Simulation summary

Calculations on a dilute Cu impurity in L10 iron platinum with DFT-r2SCAN (remark: it replaces Fe) yield a solution energy E_sol at solute saturation of 0.24 eV and a volume difference relative to the pure host of -0.6 Å³ per solute atom.
With DFT-r2SCAN, we obtain for a (211) slab of type-I clathrate Ba₄Si₂₃ (Si termination above Ba₂Si₃) a WF of 3.16 eV.
With DFT-r2SCAN, we obtain for a (001) slab of monoclinic strontium aluminum germanide (Sr₃Al₂Ge₄) (C2/m) (Ge termination above Al) a specific surface energy of 0.68 J m-2.
With r2SCAN+rVV10 with HSE06 band edges, we obtain for La_Au in cubic La₃Au₃Bi₄ intermetallic (I-43d) a (2+/1+) CTL above the VBM of 0.65 eV, a (2+/1+) CTL below the CBM of 0.13 eV, a (1+/0) CTL above the VBM of 0.76 eV and a (1+/0) CTL below the CBM of 0.01 eV.
Calculations on the (001) surface of CaPtGa2 (Cmcm) (ending in Ga over CaPt) with DFT-r2SCAN yield a mean tensile surface stress (τ11 + τ22)/2 of 0.6 N/m.
Calculations on a (110) slab of tetragonal Be₂GeSiAs₄ (I-4) (As termination above BeSi, from the bulk band edges) with DFT-HSE06 yield an ionization potential (IP) of 5.49 eV.
Calculations on a (011) slab of orthorhombic lanthanum gadolinium oxide (La₃Gd₅O₁₂) (I2₁2₁2₁) (O termination above GdO₂ and 2 La, from the bulk band edges) with DFT-HSE06 yield an EA of 0.08 eV.
Calculations on a (101) slab of tetragonal ordered MgTe₀.₅S₀.₅ (I-42d) (a half layer of Mg termination above Te, from the bulk band edges) with r2SCAN+rVV10 yield an ionization potential (IP) of 6.15 eV.
With DFT-HSE06, we obtain for the (101) surface of AgCd2AlO4 (I-42m) (ending in half a plane of Ag over O, from the bulk band edges) an ionization potential (IP) of 6.59 eV.
With r2SCAN+rVV10, we obtain for Ca3GeI8 (R-3m) a calculated band gap Eg of 2.98 eV.
Calculations on Sb on Ge's site in 4H-Ge (P63/mmc) (site 4f at 1/3 2/3 0.16) with DFT-HSE06 yield a (1+/0) CTL above the VBM of 0.57 eV and a (1+/0) CTL below the CBM of 0.00 eV. As measured, Ge (Fd-3m) has a defect level below the conduction band of 9.6 meV (for Sb, donor ground state).
Calculations on Cr_Cu in monoclinic Cu₂Al₂SeS₃ (C2) (in the growth that favours it most) with r2SCAN with HSE06 band edges yield a ΔHf (EF = E_VBM + Eg/2) of 1.12 eV.
Calculations on Geᵢ in orthorhombic Sr₂GeO₄ (strontium orthogermanate) (Fddd) with r2SCAN with HSE06 band edges (remark: further charges may be stable) yield a (4+/2+) CTL above the VBM of 1.44 eV, a (4+/2+) CTL below the CBM of 3.79 eV, a (2+/0) CTL above the VBM of 3.17 eV and a (2+/0) CTL below the CBM of 2.07 eV.
Calculations on a (001) slab of triclinic BaZnP₂O₇ (barium zinc pyrophosphate) (P-1) (BaO termination above 2 O) with DFT-r2SCAN yield a specific surface energy of 0.71 J m-2.
Calculations on a (010) slab of orthorhombic ordered GeSe₀.₇₅S₀.₂₅ (Pmn2₁) (Ge₂SeS termination above Ge₂Se₂) with DFT-r2SCAN yield a mean tensile surface stress (τ11 + τ22)/2 of 0.6 N/m.
Calculations on N_Se in cubic RhPSe (P2₁3) (in the growth that favours it most) with r2SCAN with HSE06 band edges yield a ΔHf (EF = E_VBM + Eg/2) of 3.05 eV.
With r2SCAN+rVV10, we obtain for the (010) surface of MgCdTe2 (Pmc21) (ending in MgTe over CdTe) a specific surface energy of 0.42 J m-2.
Calculations on interstitial He (Heᵢ) diffusion in α-quartz germanium dioxide (neutral charge state) with DFT-HSE06 (remark: this method missed its lab check) yield an activation energy for migration along [0 0 1] of 0.15 eV.
Calculations on the (100) surface of CaBe13 (Fm-3c) (ending in Ca over 2 Be) with DFT-r2SCAN yield a WF of 2.43 eV.
Calculations on interstitial B (Bᵢ) diffusion in zinc-blende ZnS (1- charge state) with DFT-r2SCAN yield a three-dimensional migration energy of 0.70 eV.
Calculations on Va_Sr⁰ in rhombohedral SrSn₃ intermetallic (R-3m) (site 6c at 0 0 0.14, Sr-rich) with DFT-r2SCAN yield an E_f of 2.50 eV.
Calculations on interstitial O (Oᵢ) diffusion in double perovskite Ba₂NiMoO₆ (path: the easiest that leads in all three directions) with r2SCAN+U on a learned potential's paths yield an activation energy for migration in all three dimensions of 1.11 eV.
With DFT-r2SCAN, we obtain for a (101) slab of tetragonal V₅MoFe₂ intermetallic (I4/mmm) (V₃Fe termination above V₂MoFe and, on the other side, V₂MoFe termination above V₃Fe) an average surface energy of 2.68 J m-2 and a mean direction-averaged surface stress (tensile positive) of 1.1 N/m.
Calculations on a (010) slab of monoclinic Cs₂HgI₄ (cesium tetraiodomercurate) (P2₁/m) (I termination above Cs₂HgI₂) with r2SCAN+rVV10 yield a specific surface energy of 0.15 J m-2.
Calculations on Mo on W's site next to a vacancy of W in 2H-WS2 (P63/mmc) with DFT-r2SCAN yield an E_bind (energy released on pairing) for (Mo_W-Va_W)⁰ formed from Mo_W⁰ + Va_W⁰ of -0.09 eV, an E_bind (energy released on pairing) for (Mo_W-Va_W)¹⁻ formed from Mo_W⁰ + Va_W¹⁻ of -0.02 eV and an E_bind (energy released on pairing) for (Mo_W-Va_W)²⁻ formed from Mo_W⁰ + Va_W²⁻ of -0.01 eV.
Calculations on Ta2PtS6 (C2/m) with r2SCAN+rVV10 yield a monolayer thickness excluding van der Waals radii of 3.63 Å, a bulk layer spacing d of 5.87 Å and a closest interlayer contact distance of 3.40 Å.
Calculations on H vacancy in C7H10N2 (P21/c) with DD-RSH-CAM (remark: further charges may be stable) yield a (1+/0) CTL above the VBM of 0.22 eV, a (1+/0) CTL below the CBM of 5.82 eV, a (0/1-) CTL above the VBM of 2.98 eV and a (0/1-) CTL below the CBM of 3.07 eV.
Calculations on a (011) slab of orthorhombic barium praseodymium nickel oxide (BaPr₂NiO₅) (Immm) (a half layer of Ba termination above O) with r2SCAN+U yield a specific surface energy of 1.01 J m-2.
Calculations on a vanadium-on-In substitution in orthorhombic In₂O₃ (indium oxide) (Pbcn) with r2SCAN with HSE06 band edges (remark: further charges may be stable) yield a N_unpaired (q = +2) of 0.00 and a N_unpaired (q = +1) of 1.
Calculations on the C_Si-Ga_Si associate in zinc-blende Si₀.₅Ge₀.₅ (F-43m) (an ordered alloy) with DFT-HSE06 (remark: C_Si–Ga_Si(-1) can rearrange into a lower defect; C_Si(0) can rearrange into a lower defect) yield an E_bind (energy released on pairing) for (C_Si-Ga_Si)¹⁻ formed from C_Si⁰ + Ga_Si¹⁻ of 0.04 eV.
Calculations on a (110) slab of cubic MgTiCo₄ intermetallic (F-43m) (a half layer of Co termination above MgTiCo₂) with DFT-r2SCAN yield a local moment on the cobalt atoms nearest the surface of 2.03 μB and a local moment on the titanium atoms nearest the surface of 0.92 μB.
With r2SCAN+rVV10 with HSE06 band edges, we obtain for I_Te in monoclinic BiTeI (bismuth telluroiodide) (P2₁/m) (in equilibrium with the phases into which the crystal would decompose) an E_form at the VBM (q = +1) of -0.61 eV and an E_form at the VBM (q = -1) of 2.33 eV.